- MgSn₂O₃, ultrathin sheet, +4% uniaxial strain along a shortest lattice vector: DFT (PBE) conduction band minimum below the vacuum level 2.4 eV
- SnTe, sheet: r2SCAN meta-GGA conduction band minimum below the vacuum level 3.3 eV
- tungsten(IV) sulfide (WS₂), ultrathin sheet: LAK conduction band minimum below the vacuum level 4.0 eV
- GST-124 (GeSb₂Te₄), ultrathin sheet, +3% biaxial strain in its plane: DFT (PBEsol) (remark: doubtful) conduction band minimum below the vacuum level 5.2 eV
- Hf₂SnS₆, ultrathin sheet, on the lattice of Hf2TiS6: DFT-LDA conduction band minimum below the vacuum level 5.5 eV
- Sn3S4Se2, sheet, +1.5% uniaxial strain in its plane, at right angles to a shortest lattice vector, other dimensions held: DFT (PBEsol) conduction band minimum below the vacuum level 5.3 eV
- ZrSn3S8, sheet, +1.2% biaxial strain in its plane: rSCAN conduction band minimum below the vacuum level 6.0 eV
- CuF2, sheet, +1.2% biaxial strain in its plane: r2SCAN meta-GGA conduction band minimum below the vacuum level 6.4 eV
- Zr₂S₃Se, ultrathin sheet: DFT (PBE) conduction band minimum below the vacuum level 5.3 eV
- PbTiCl₃I₃, ultrathin sheet, +1.6% biaxial strain in its plane: r2SCAN+rVV10 (remark: doubtful) conduction band minimum below the vacuum level 5.1 eV
- HgBiSe₂S, ultrathin sheet: DFT (PBE) conduction band minimum below the vacuum level 4.5 eV
- SiV₂MoO₁₀, ultrathin sheet, +3% uniaxial strain in its plane, at right angles to a shortest lattice vector, other dimensions held: DFT (PBEsol) conduction band minimum below the vacuum level 6.3 eV